Simulation summary

CdSiSe2 (space group P-6m2), -3% uniaxial strain along [0001], other dimensions held by LDA -> total energy per atom referenced to zero strain 6.618 meV atom⁻¹, σ_uniaxial (tensile > 0) -2.571 GPa
TiTaNbN3 (space group Imm2), +3.6% biaxial strain in the (010) plane, other dimensions held by SevenNet-0 (machine-learned potential) -> total energy per atom referenced to zero strain 52.92 meV atom⁻¹, mean in-plane normal stress in the tension-positive convention 20.09 GPa
Fe2Co3PtNi6 (space group Pm), +1% biaxial strain in the (010) plane by EAM (force field) -> total energy per atom referenced to zero strain 1.039 meV atom⁻¹, mean in-plane normal stress in the tension-positive convention 1.415 GPa
ordered Mg0.5Zn0.5O (space group Cm), +1% biaxial strain in the (100) plane by PET-MAD-S 1.6 (machine-learned potential) -> total energy per atom referenced to zero strain 1.377 meV atom⁻¹, mean in-plane normal stress in the tension-positive convention 1.857 GPa
MnZnOTe (space group P3m1), -2% biaxial strain in the (0001) plane by CHGNet 0.3.0 (machine-learned potential) (remark: doubtful: it relaxed to a cell whose proportions differ from the given one's by over 8%) -> total energy per atom referenced to zero strain 4.312 meV atom⁻¹, mean in-plane normal stress in the tension-positive convention -1.532 GPa
InAlN2 (space group P3m1), +2% biaxial strain in the (0001) plane, other dimensions held by PET-OMat-S (machine-learned potential) -> total energy per atom referenced to zero strain 11.01 meV atom⁻¹, mean in-plane normal stress in the tension-positive convention 6.404 GPa
ordered Ga0.5Al0.5 (space group C2/m), +3% biaxial strain in the (001) plane, other dimensions held by MACE-MPA-0 (machine-learned potential) -> total energy per atom referenced to zero strain 11.94 meV atom⁻¹, mean in-plane normal stress in the tension-positive convention 3.304 GPa
Si3Sn (space group P-4m2), -0.8% biaxial strain in the (001) plane by GGA-PBE -> total energy per atom referenced to zero strain 1.306 meV atom⁻¹, mean in-plane normal stress in the tension-positive convention -1.048 GPa
Ba2SrTi3O9 (space group Cmmm), -2% biaxial strain in the (001) plane by GGA-PBEsol -> total energy per atom referenced to zero strain 12.36 meV atom⁻¹, mean in-plane normal stress in the tension-positive convention -8.121 GPa
GeSi4 (space group R-3m), +5.4% shear strain between [11-20] and [1-100] by GGA-PBEsol -> total energy per atom referenced to zero strain 11.84 meV atom⁻¹, shearing stress (τ) 3.324 GPa
HfZrTi2O8 (space group C222), +1.5% biaxial strain in the (001) plane by GGA-PBEsol -> total energy per atom referenced to zero strain 3.277 meV atom⁻¹, mean in-plane normal stress in the tension-positive convention 2.897 GPa
ordered PbZr0.5Ti0.5O3 (space group P4mm), -3.6% biaxial strain in the (110) plane by GGA-PBEsol -> total energy per atom referenced to zero strain 26.46 meV atom⁻¹, mean in-plane normal stress in the tension-positive convention -9.462 GPa